Simulation summary

- GaB3PAs3 (Cm): LAK (remark: doubtful: it includes the strain energy of another functional's geometry) ΔHf -0.09 eV/atom